Calculated properties

Compound & Space group & System & Method & Remark & Result \\
\hline
HfO2(-111) (monoclinic, hydroxylated, terminal OH 2.3/nm², bridging OH 2.3/nm²) & - & band of the symmetric C-H stretch of CH3 bonded to In (2 modes per cell) at the reacting site after the step O-H* + InMe3 → O-InMe2* + CH4, cell covering 1.3 square nanometres & r2SCAN+rVV10 & not checked against measurements; noisy force constants; the product may have lower forms & surface-normal component of the infrared intensity per cell 6.5 km/mol \\
(0001) face of beta-Si3N4 carrying 6.0 NH2 and 6.0 NH groups per square nanometer & - & etch step (*N)2(*NH)SiF + HF(g) → (*N)2SiF2···*NH2 (HF adding across the Si-N back bond (to *NH); biaxially strained by -2%), computational cell spanning 1.44 nm² in the surface plane & transition-state theory on HSE06-D3(BJ)//r2SCAN+rVV10 with a CCSD(T) cluster correction & r2SCAN+rVV10 missed its lab check on barriers; a lower path may exist & log₁₀ of the surface reaction rate constant k (s⁻¹) from the adsorbed state at 25 °C -16.7; log₁₀ of the surface reaction rate constant k (s⁻¹) from the adsorbed state at 250 °C -4.1; log₁₀ of the surface reaction rate constant k (s⁻¹) from the adsorbed state at 600 °C 2.6 \\
β-Ga2O3 & C2/m & Ca on Ga's site next to a vacancy of O, charge +3, spin 1, on the Ga site with 4 O at a mean 1.84 Å and the O site with 3 Ga at a mean 1.91 Å, about C1 symmetry, nucleus: Ga with 4 O at 1.82 to 1.86 Å, 3.38 Å from the atom with the most spin & DD-PBE0 on HSE06 geometries & the sign means little, as η is near 1 & ⁶⁹Ga quadrupolar coupling constant CQ 17.4 MHz \\
amorphous 1:1:4 indium-gallium-zinc oxide & - & O atom (bonded to 1 In, 1 Ga and 1 Zn; 3.31 Å from the defect) at an O vacancy holding two H (charge +2; as one H on metal and a hydroxyl; the missing O was bonded to 2 In and 2 Zn; nearest metals In at 1.9 Å, Zn at 2.1 Å, Zn at 2.2 Å, Ga at 3.1 Å and In at 3.2 Å) & HSE06 on r2SCAN geometries & such values missed their lab check; a learned potential made the glass & ¹⁷O C_Q 2.65 MHz \\
adsorbate-free Si(001)-(2x1) & - & band of the Si-H stretch of SiH bonded to three Si (one mode per cell) at the reacting site after the step SiH3Cl(g) → SiH2Cl* + H* (at neighbouring atoms of two dimers in one row (bare Si and bare Ge)), cell covering 2.4 square nanometres & GGA-PBEsol & the product may have lower forms & vibrational frequency in the harmonic approximation 2085 cm-1 \\
pristine (111) facet of Ir & - & ordered monolayer of C6H6O (R-OH → RO* + ½ H2, R = phenyl), molecular coverage 3.93 nm⁻², 2 per periodic cell & r2SCAN+rVV10 on rev-vdW-DF2 geometries & not checked against measurements & WF of the uncoated surface 5.65 eV \\
amorphous 1:3:6 indium-gallium-zinc oxide & - & Ga atom (bonded to 4 O; 3.70 Å from the defect) at an O vacancy holding two H (charge +2; as one H on metal and a hydroxyl; the missing O was bonded to 4 Zn; nearest metals Zn at 1.8 Å, Zn at 2.1 Å, Zn at 2.7 Å, Zn at 2.9 Å and Ga at 3.5 Å) & r²SCAN & not checked against measurements; a learned potential made the glass; without the cell's charged background, about 0.2 eV higher per unit of positive charge; with the core hole its sign may differ & Ga 1s BE shift (initial state only) vs. mean Ga BE of the defect-free film -0.05 eV; ΔEB(Ga 1s, initial state) with respect to the same site in the defect-free cell -0.01 eV \\
alpha-cristobalite SiO2 (101) surface carrying 4.9 × 10¹⁴ single silanols/cm² & - & band of the O-H stretch of OH bonded to Hf (the 3rd highest in wavenumber of 3 such; one mode per cell) at the reacting site after the step O-Hf(NEtMe)(OH)2* + H2O → O-Hf(OH)3* + HNEtMe (earlier: Hf(NEtMe)4 binds at O-H and loses NEtMe as HNEtMe, then H2O replaces the grafted group's NEtMe with OH, releasing HNEtMe (twice)), cell covering 1.6 square nanometres & GGA-PBEsol & such values missed their lab check in r2SCAN+rVV10; the product may have lower forms & vibrational frequency in the harmonic approximation 3707 cm-1 \\
CH4 on Si-terminated C54 TiSi2(111) with preadsorbed CH3 (10.3 nm⁻²) & - & 1.36 nm² of surface per periodic cell & r2SCAN+rVV10//rev-vdW-DF2 & the same calculation in rev-vdW-DF2 missed its lab check on clean surfaces; the surface itself rearranges; the layer rearranges into a lower form than its reference; the layer has a lower arrangement that the search missed; may include a further rebuilding of the surface & E_ads (negative if bound) -0.15 eV; change in E_ads with respect to the pristine surface (positive = less strongly bound) -0.02 eV \\
amorphous 1:2:1 indium-gallium-zinc oxide & - & O atom (bonded to 3 In and 1 Ga; 3.09 Å from the defect) at an O vacancy holding one H (charge +1; as H on metal; the missing O was bonded to 1 In and 2 Zn; nearest metals Zn at 1.9 Å, In at 1.9 Å, Zn at 1.9 Å, Ga at 3.5 Å and Ga at 3.7 Å) & LAK on r2SCAN geometries & such values missed their lab check; a learned potential made the glass; includes a lasting rearrangement of the glass & ¹⁷O C_Q 2.33 MHz \\
excess Au atom in non-crystalline Ta2N & - & largest-void insertion with ionic relaxation, mean of the per-site values & r²SCAN & this method missed its lab check; a learned potential made the glass; other atoms move most in some hops; an estimate, as the glass settled further at some sites; some hops don't start from their lowest state; single hops understate the barrier to diffusion & insertion energy at the transition state of the easiest hop, with respect to bulk Au 2.36 eV \\
amorphous Ga-Zn-O with Ga:Zn = 1:2 & - & Ga atom (with a share of the trapped electrons; neighbours O at 1.83, 1.89 and 1.96 Å; nearest metal Zn at 2.55 Å; 1.4 Å from the defect) at an O vacancy (charge 0; the missing O was bonded to 1 Ga and 3 Zn; nearest metals Ga at 1.4 Å, Zn at 1.6 Å, Zn at 2.2 Å, Zn at 2.3 Å and Zn at 3.2 Å) & r²SCAN & a learned potential made the glass & ns(defect) − ns(no defect) within the same atom's sphere 0.10 \\
interstitial H near the interface of Al2O3 on Si(001) & - & 7.9 Å into the Si from interface 2, the lower (001) face of Si against Al2O3, bonded to 2 Si at charge +1, bonded to 1 Si at charge -1, Fermi level at the VBM of Si, against H2 molecules & HSE & one site in one model; its depth differs with its charge; not checked against measurements & formation energy, charge state +1 0.89 eV \\
O-vacancy–2H complex near the interface of an orthorhombic Hf0.5Zr0.5O2(100) layer on amorphous SiO2 & - & distance from interface 1 into the amorphous SiO2: 1.9 Å & r²SCAN & one site in one model; the defect moves or rebonds away from this site; a nearby site is lower; a lower state of another sort isn't counted; the passivant doesn't stay bonded at the defect; not checked against measurements & Eb relative to 2 free H atoms (positive if bound), at fixed charge q = +2 7.43 eV; binding energy (positive if bound) relative to 2 free H atoms (Fermi level at the VBM of orthorhombic Hf0.5Zr0.5O2) 9.49 eV \\
aqueous reaction HF + H16GeOSi9 (SMILES [OH][Ge]12[SiH2][SiH]3[SiH2][SiH]([SiH2][SiH]([SiH2]3)[SiH2]1)[SiH2]2) → H17FGeOSi9 (SMILES [OH][Ge]1([F])[SiH2][SiH]2[SiH2][SiH]([SiH3])[SiH2][SiH]([SiH2]2)[SiH2]1) & - & 1 molar in pure water, molecules treated as undissociated, explicit solvent omitted & LC-ωPBE-D3(BJ)/SMD//B3LYP-D4 & checked against only a few measurements; the continuum hydrates HF too weakly & reaction Gibbs energy ΔrG at 25 °C -4.7 kJ mol⁻¹ \\
rutile-phase GeO2 (space group P42/mnm) with 6.25% of the Ge atoms replaced by W (2.2×10²¹ cm⁻³) & - & q = 0 dopants in a periodic supercell, undoped-host r2SCAN lattice parameters, site symmetry D2h, scalar-relativistic & HSE06 on r2SCAN geometries & this method missed its lab check; another form is close in energy, and other methods may prefer it; other states lie between the host-like edges & theoretical bandgap shift upon doping, measured between the host-like band edges 0.285 eV \\